According to r2SCAN+rVV10, Tl₂SiSe₂S (C2/m) (remark: elastically unstable) has a crystallographic density Dx of 6.24 g cm⁻³.
According to r²SCAN, Zn3In4 (P6/mmm) has a crystallographic density Dx of 7.23 g cm⁻³.
At the r2SCAN+U+rVV10 level, Ni₂(SeO₃)(SeO₄) (Cm) (remark: elastically unstable) shows a crystallographic density Dx of 3.78 g cm⁻³.
At the r²SCAN level, NiMnTe6 (R-3) shows a crystallographic density Dx of 7.12 g cm⁻³.